a-InGaZnO₄ model prepared by cooling at 270 K/ps, O atom (bonded to 2 Ga and 1 Zn; 2.82 Å from the defect) at interstitial H (charge -1; as H on metal; nearest metals Ga at 1.7 Å, In at 2.0 Å, In at 2.7 Å, Ga at 3.1 Å and Ga at 3.1 Å) by r²SCAN (remark: not checked against measurements; a learned potential made the glass; usually not the lowest form at this charge; without the cell's charged background, about 0.2 eV higher per unit of positive charge; with the core hole its sign may differ) -> O 1s binding energy shift without final-state effects, relative to the O average in the defect-free film 0.10 eV, change in the atom's initial-state O 1s binding energy on introducing the defect 0.03 eV
In-Ga-Zn oxide (amorphous, 2:1:1 metal atomic ratio), O atom (of a hydroxyl; neighbours In at 2.17 Å (which has 5 O), In at 2.29 Å (6 O), In at 2.37 Å (6 O); H at 0.986 Å; 0.99 Å from the defect) at interstitial H (charge +1; as a hydroxyl; nearest metals In at 2.5 Å, Ga at 2.7 Å, In at 2.7 Å, In at 2.8 Å and In at 3.1 Å) by r²SCAN (remark: not checked against measurements; a learned potential made the glass; without the cell's charged background, about 0.2 eV higher per unit of positive charge; with the core hole its sign may differ) -> O 1s binding energy shift without final-state effects, relative to the O average in the defect-free film 1.07 eV, change in the atom's initial-state O 1s binding energy on introducing the defect 1.43 eV
In-Ga-Zn oxide (amorphous, 10:1:1 metal atomic ratio), O atom (bonded to 3 In; 3.71 Å from the defect) at an O vacancy (charge 0; the missing O was bonded to 3 In; nearest metals In at 1.8 Å, In at 1.8 Å, In at 3.0 Å, In at 3.2 Å and In at 3.5 Å) by r²SCAN (remark: not checked against measurements; a learned potential made the glass; with the core hole its sign may differ) -> O 1s binding energy shift without final-state effects, relative to the O average in the defect-free film -0.04 eV, change in the atom's initial-state O 1s binding energy on introducing the defect -0.15 eV